Simulation summary

## monoclinic NiNb2Si2 (C2/m)
BEEF-vdW results
volume: 14.4 Å³ per atom

## Fe2PdPtTe8 (C2/m)
GGA-PBEsol results
volume: 23.0 Å³ per atom

## cubic GaIrTiCa (F-43m)
GGA-PBEsol results
volume: 16.2 Å³ per atom

## orthorhombic AlGa3NAs3 (Pmm2)
GFN1-xTB (tight binding) results
volume: 20.0 Å³ per atom